Nb$_{2}$S$_{2}$ICl [Imm2] was studied in DFT-r2SCAN, where its hole mass (along a) equals 1.2 m_e, its hole mass (along b) equals 4.4 m_e and its hole mass (along c) equals 8.5 m_e.

Within r²SCAN+rVV10, Ba$_{3}$HoInS$_{6}$ [R$\bar{3}$c] is found to have a hole mass (in the ab plane) of 1.8 m_e and a hole mass (along c) of 1.5 m_e.

Within r²SCAN+U, RbCuFe(PO4)2 [P21/c] is found to have a hole mass (at 2° from c) of 9.1 m_e, a hole mass (along b) of 12 m_e and a hole mass (at 2° from the normal to the bc plane) of 44 m_e.

Within r²SCAN+U, Er5Mo2O12 [C2] is found to have a hole mass (at 4° from a) of 12 m_e and a hole mass (along b) of 44 m_e.

Within r²SCAN+rVV10, C$_{18}$H$_{16}$ [C2/c] is found to have a hole mass (along b) of 2.4 m_e and a hole mass (at 2° from a) of 35 m_e.

Li$_{2}$MoBr$_{6}$ [R$\bar{3}$] was studied in r²SCAN+U+rVV10, where its hole mass (in the ab plane) equals 2.2 m_e and its hole mass (along c) equals 1.5 m_e.

AgBiFe$_{2}$O$_{6}$(O$_{2}$) [P1] was studied in r²SCAN+U, where its hole mass (at 17° from [01−1]) equals 2.6 m_e, its hole mass (at 8° from [111]) equals 3.2 m_e and its hole mass (at 22° from the normal to the bc plane) equals 6.9 m_e.

RaPtCl$_{5}$ [C2/c] was studied in r²SCAN+rVV10, where its hole mass (along c) equals 0.035 m_e and its hole mass (along b) equals 9.1 m_e.